Computed values

* the reaction RuO4* → RuO3* + O* on Ru/Si-terminated CsCl-type RuSi(110) precovered with 7.2 CH3 per nm², 0.97 nm² cell: harmonic transition-state theory on rev-vdW-DF2 (remark: this method missed its lab check on clean surfaces' barriers; the surface itself rearranges; an adsorbed state may be short-lived; no saddle, and the path may rise further; may be too fast, as any rise to the separated fragments isn't counted) 200 °C forward rate constant, log10(k/s⁻¹) 9.0, 300 °C forward rate constant, log10(k/s⁻¹) 9.6, 400 °C forward rate constant, log10(k/s⁻¹) 10.0